Simulation summary

Q: What does rev-vdW-DF2 give for AlH(CH₃)₂ on Al-terminated Al₃Ta(110) with 7.2 Br atoms per nm² preadsorbed (slab area 1.4 × 10⁻¹⁴ cm² per cell) (remark: the surface itself rearranges; the layer rearranges into a lower form than its reference; may include a further rebuilding of the surface)?
A: The smallest bond length between H of the adsorbate and Al of the surface is 1.66 Å, the r_max(Al–C), adsorbate-internal bonds is 1.96 Å and the length of the Al–H bond in the adsorbed state is 1.76 Å.